First-principles data

| compound | case | theory | remark | relative activation energy for vacancy hopping vs Ta (barrier difference less binding) [eV] |
|---|---|---|---|---|
| germanium in place of an tantalum atom in amorphous Ni50Ta50 | mean of the per-site values | RPBE on r²SCAN geometries | the same calculation in r2SCAN missed its lab check; a learned potential made the glass; only 2 sites gave a value; sites were chosen for an easy hop of the host's atom | 0.07 |